Computed values

At the PBEsol on r²SCAN+rVV10 geometries level, an m-HfO₂ (1̄11) slab in vacuum (P21/c, 6 cation layers) (bare, doped with 1 Ce for Hf per 44 Å² cell, dopants in the outermost cation layer) (remark: the same calculation in r2SCAN+rVV10 missed its lab check) shows a segregation energy from the film's middle (negative if favorable) of -1.092 eV per Ce.